DFT results

r²SCAN+rVV10 run on CaZn2(BO3)2 (space group P-3) (remark: without LO-TO splitting) finished: maximum zone-center phonon frequency (no LO-TO splitting) = 1262 cm-1
r²SCAN+U+rVV10 run on W6PCl17 (space group C2) (remark: without LO-TO splitting) finished: maximum zone-center phonon frequency (no LO-TO splitting) = 401 cm-1